Computed values

## tetragonal Ac3PN5 (space group I4/mcm, no. 140)
HSE06 results
theoretical energy gap for one spin direction: 3.17 eV

## HfVSi2O7 (space group C2)
r2SCAN+U results
conduction-band density-of-states effective mass: 0.86 m_e
effective conduction band density of states (300 K): 2e+19 cm^-3
CB1–CB2 separation within the CBM spin channel: 0.50 eV
hole DOS mass mdh: 27 m_e
effective density of states at the valence band edge at 300 K: 3.6e+21 cm^-3
splitting between the top valence band and the next same-spin band: 0.00 eV

## monoclinic Zn2Pd8Nb (space group C2/m, no. 12)
r2SCAN results
4d-projected electron count per Nb site in the occupied bands: 3.9
centroid of the occupied Nb 4d PDOS (EF = 0): -3.19 eV
4d-projected electron count per Pd site in the occupied bands: 9.4
centroid of the occupied Pd 4d PDOS (EF = 0): -3.00 eV
3d-projected electron count per Zn site in the occupied bands: 10
centroid of the occupied Zn 3d PDOS (EF = 0): -7.21 eV

## Mg2Au5Ga (space group I4/mmm)
r2SCAN results
average atomic basin volume of magnesium from Bader analysis: 5.6 Å³
average atomic basin volume of gold from Bader analysis: 22.2 Å³
average atomic basin volume of gallium from Bader analysis: 15.6 Å³